Computed values

## atomic C on C-precovered Rh(111) (4.0 C/nm²), supercell area of 1.01 nm²
rev-vdW-DF2 results
remark: this method missed its lab check on clean surfaces
ΔE_form (ref. CH4(g) and H2(g)): 2.04 eV
change in adsorbate binding energy from the clean surface (positive = weakened, negative = strengthened): 0.64 eV

## an O vacancy near the interface of amorphous SiO2 on amorphous InGaZnO4, 2.2 Å into the amorphous InGaZnO4 from interface 2, at a site bonded to 1 Ga + 2 Zn, Fermi level at the VBM of amorphous InGaZnO4, against O2 molecules
r2SCAN results
remark: one site in one model; not checked against measurements
ΔEf, charge state +1: 2.66 eV
ΔEf, charge state 0: 3.83 eV

## O-vacancy defect near the interface of an amorphous HfO2 film on amorphous InGaZnO4, z = 2.8 Å into a-InGaZnO4 (z = 0 at interface 2), bonding neighbors: 1 Ga, 2 In, 1 Zn, EF = 0 at the a-InGaZnO4 VBM, O2 molecules as chemical potential reference
HSE06 results
remark: one site in one model; the defect moves or rebonds away from this site; not converged with the cell's size; a lower structure may be missing; not checked against measurements
ΔEf, charge state +2: -2.52 eV

## H interstitial near the Al2O3/4H-SiC(0001) interface, 2.5 Å into the 4H-SiC from interface 1, the Si face, (0001), of 4H-SiC against Al2O3, bonded to 1 C + 1 Si at charge +1, bonded to 3 Si at charge -1, Fermi level at the VBM of 4H-SiC, against H2 molecules
HSE06 results
remark: one site in one model; its depth differs with its charge; not checked against measurements
ΔEf, charge state +1: 0.22 eV

## CCH2CHC on CN-precovered Ru(0001) (2.0 CN/nm²), supercell area of 1.02 nm²
r²SCAN+rVV10//rev-vdW-DF2 results
remark: the same calculation in rev-vdW-DF2 missed its lab check on clean surfaces
ΔE_form (ref. CH4(g) and H2(g)): 3.63 eV
change in adsorbate binding energy from the clean surface (positive = weakened, negative = strengthened): 0.08 eV

## HCO on the Al-terminated (110) surface of Al3Ta
rev-vdW-DF2 results
remark: this method missed its lab check
formation energy relative to CH4(g), H2O(g) and H2(g): 1.51 eV

## Al adatom on Mo(110)
rev-vdW-DF2 results
remark: this method missed its lab check
formation energy relative to Al(s): -0.53 eV

## CH3NC(CH3)NCH/RhAl(110) with mixed Al/Rh termination
rev-vdW-DF2 results
remark: this method missed its lab check
formation energy relative to CH4(g), NH3(g) and H2(g): 4.16 eV

## Cl-for-O substitution in amorphous Ga-Zn oxide with 5 Ga to every 1 Zn, O position with first-shell Ga at 1.83, 1.84, 1.92 Å in the undefected host, EF at the CB minimum, (1/2)Cl2 and (1/2)O2 as energy references
HSE06 results
remark: a learned potential made the glass; not checked against measurements; one site in one model
ΔEf (charge +1): 3.85 eV

## F-for-O substitution in amorphous In-Zn oxide with 5 In to every 1 Zn, O site originally coordinated by two Zn (1.86, 1.98 Å) and one In (2.04 Å), Fermi level at the CBM, referenced to ½F2 and ½O2
DD-PBE0 results
remark: a learned potential made the glass; not checked against measurements; one site in one model; the ion has left its site, so it's more like an interstitial near a neutral vacancy; includes a lasting rearrangement of the glass
ΔEf (charge -1): -0.57 eV

## F interstitial in amorphous In-Zn-O (In:Zn = 1:5), fluoride site in the -1 state, F bound to 3 Zn (1.99, 2.01, 2.17 Å), EF at the CB edge, vs. ½F2
HISS results
remark: a learned potential made the glass; not checked against measurements; one site in one model; includes a lasting rearrangement of the glass
ΔEf (charge -1): -4.28 eV

## an interstitial N2 molecule in amorphous In-Ga-Zn oxide (In:Ga:Zn = 1:4:1), at a site beside a void where it rests at charge 0 as an N2 molecule, with N bonded to no metal, and N bonded to no metal, Fermi level at the conduction band minimum, against N2 gas
DD-PBE0 results
remark: a learned potential made the glass; not checked against measurements; without dispersion; one site in one model
ΔEf (charge 0): 0.68 eV

## O-vacancy defect near the interface of an amorphous Al2O3 film on amorphous InGaZn4O7, 5.1 Å from interface 2 in a-Al2O3, coordinated by 3 Al, EF at the a-InGaZn4O7 VBM, chemical potential referenced to O2 molecules
r2SCAN results
remark: one site in one model; a lower structure may be missing; not checked against measurements
ΔEf, charge state +2: 0.01 eV

## cyclo-CCHCHCHCH adsorption structure on Ni(111)
rev-vdW-DF2 results
remark: this method missed its lab check
ΔE_form (ref. CH4(g) and H2(g)): 5.38 eV

## CHNH/NiAl(110) with mixed Al/Ni termination
rev-vdW-DF2 results
remark: this method missed its lab check
formation energy relative to CH4(g), NH3(g) and H2(g): 1.47 eV

## interstitial O2 in amorphous In-Zn-O (In:Zn = 1:2), cavity-adjacent site, triplet η¹-O2 on In when q = 0, r(In–O) = 2.62 Å, terminal O not metal-coordinated, EC − EF = 0, relative to O2(g)
HISS results
remark: a learned potential made the glass; not checked against measurements, and a related check on crystals missed; without dispersion; one site in one model
ΔEf (charge 0): 0.77 eV
ΔEf (charge -1): -0.39 eV
ΔEf (charge -2): -1.15 eV

## self-trapped holes (a peroxide at charge +2) in amorphous In-Ga-Zn oxide (In:Ga:Zn = 2:3:1), on atoms within a few Å of an O site at the top of the valence band, originally bonded to Ga at 1.89 Å, Zn at 2.12 Å, In at 2.24 Å, In at 2.33 Å, Fermi level at the conduction band minimum, against the perfect film
DD-PBE0 results
remark: a learned potential made the glass; not checked against measurements, and a related check on crystals missed; one site in one model
ΔEf (charge +2): 4.97 eV

## adsorbed TiBr on the Al-terminated γ-TiAl(110) surface
optB88-vdW//rev-vdW-DF2 results
remark: the same calculation in rev-vdW-DF2 missed its lab check
energy of formation from Ti(s), HBr(g) and H2(g): -1.81 eV

## SiH2F on the Si-terminated (111) surface of NiSi2
RPBE//rev-vdW-DF2 results
remark: the same calculation in rev-vdW-DF2 missed its lab check
formation energy relative to HF(g), SiH4(g) and H2(g): -1.25 eV

## one added water molecule (whole or as two hydroxyls) in amorphous In-Zn oxide (In:Zn = 2:1), at a site beside a void where it rests at charge 0 as two hydroxyls, with O bonded to Zn at 1.94 Å, In at 2.18 Å, Zn at 2.23 Å, and O bonded to Zn at 2.20 Å, In at 2.20 Å, In at 2.21 Å, Fermi level at the conduction band minimum, against water vapour
r2SCAN results
remark: a learned potential made the glass; not checked against measurements, and a related check on crystals missed; without dispersion; one site in one model
ΔEf (charge 0): -0.81 eV

## surface-bound Mo(HBr)(NH2)Br3 on (001)-oriented, Mo/N-terminated beta-phase Mo2N
RPBE//rev-vdW-DF2 results
remark: the same calculation in rev-vdW-DF2 missed its lab check; some starts fell apart, so it may be short-lived
E_f (vs. Mo(s), HBr(g), NH3(g), H2(g)): -4.15 eV

## Si-terminated PtSi(011) with adsorbed cyclo[C(CH)CCHCHCH] (axes b < a < c)
rev-vdW-DF2 results
remark: this method missed its lab check
ΔE_form (ref. CH4(g) and H2(g)): 6.66 eV

## cyclo[CH(SiI)CHCHCHCH] adsorbed on Si-terminated IrSi(011) (axes b < a < c)
RPBE//rev-vdW-DF2 results
remark: the same calculation in rev-vdW-DF2 missed its lab check
E_form using HI, SiH4, CH4 and H2 gases as references: 4.98 eV

## Co(CH3NC(CH3)NCH2)(Me-amd) adsorbed on Co/Si-terminated CoSi(100), Me-amd: N,N'-dimethylacetamidinate
r²SCAN+rVV10//rev-vdW-DF2 results
remark: the same calculation in rev-vdW-DF2 missed its lab check; some starts fell apart, so it may be short-lived; the slab's lower magnetic state isn't used
E_f (vs. Co(s), CH4(g), NH3(g), H2(g)): 7.26 eV